orthorhombic GeS₂ (space group Fdd2) was studied in PBEsol, where its lowest optical phonon at the zone centre (negative if imaginary) equals 29.17 cm⁻¹.
Within PET-OMAD-S (machine-learned potential), tetragonal In₂CuPSe₂ (space group I-4m2) (at 8 GPa) is found to have a lowest optical phonon at the zone centre (negative if imaginary) of 28.98 cm⁻¹.
Within PET-OMat-S (machine-learned potential), rhombohedral Zn₃PbS₂Te₂ (space group R3m) is found to have a lowest optical phonon at the zone centre (negative if imaginary) of 10.32 cm⁻¹.
Within r2SCAN, rhombohedral C₂Si₃Ge₅ (space group R3m) is found to have a lowest optical phonon at the zone centre (negative if imaginary) of 65.32 cm⁻¹.